polar orthorhombic Hf$_{0.5}$Zr$_{0.5}$O$_2$ (space group 29) with cation-site Sr at 6.25% and compensating O vacancies on 3.12% of the O sublattice, clamped to the polar phase's (111) plane at 0% biaxial strain, in its own lowest orientation, one quasi-random Hf15Zr15Sr2O62 cell
functional: r²SCAN
remark: not checked against measurements
min(a$_{pc}$, b$_{pc}$, c$_{pc}$): 5.060 Å
intermediate pseudocubic lattice constant: 5.130 Å
longest pseudocubic lattice parameter: 5.287 Å

GaAs, Ga-site Bi, net spin 0 μB at charge +2 and 1 μB at charge +1
functional: HSE06
remark: such energies were too low in their lab check
vertical luminescence energy for conduction-band electron capture, initial defect charge +2: 0.88 eV
Franck-Condon photoionization energy for electron release from charge +1: 1.14 eV
photon energy of vertical emission on hole capture at charge +1, if radiative: 0.21 eV
vertical valence-band-to-defect transition energy, initial charge +2: 0.46 eV

single-layer PtS$_2$ stacked on polar single-layer Ga$_2$Te$_3$ with the α-In$_2$Se$_3$ structure, 2×2 on √3×√3 cells, rotated by 30°, the polar layer strained to fit, the polar layer's dipole away from PtS2, which lies on its sixfold side
functional: r2SCAN+rVV10
remark: not checked against measurements
valence band maximum relative to the vacuum above (at 0.47 of the way from Γ to K in the supercell's folded zone): -5.510 eV
layer-resolved VBM weight (layer 1, numbered bottom to top): 100 %
layer-resolved VBM weight (layer 2, numbered bottom to top): 0.00 %
CBM energy w.r.t. the top-side vacuum level, at M of the supercell BZ: -5.165 eV
fraction of the CBM state localized on layer 1 from the bottom: 91 %
fraction of the CBM state localized on layer 2 from the bottom: 9 %

monoclinic ZrO$_2$, complex of Zr-site La and Zr-site Al, charge -1, spin 1/2, about C1 symmetry, nucleus: O with 1 Al at 1.88 Å, 1 O at 2.12 Å, 1 Zr at 2.15 Å and 1 La at 2.50 Å, with the most spin
functional: DD-PBE0 on HSE06 geometries
remark: this charge is never the stable one
Fermi contact hyperfine coupling a$_{iso}$ of ¹⁷O: -63.3 MHz
¹⁷O dipolar hyperfine coupling T (A∥ = a$_{iso}$ + 2T): -79.5 MHz
quadrupolar coupling constant χ of oxygen-17: -7.66 MHz
Voronoi spin population of the atom: 0.495 electrons